Calculated properties

Formula, Symmetry, Functional, Remark, Formation energy [eV/atom]
Zr₂CrAu, P4/mmm, AM05, doubtful: it includes the strain energy of another functional's geometry, -0.19
Zr₂HgAl, I4/mmm, RPA@r2SCAN, -, -0.34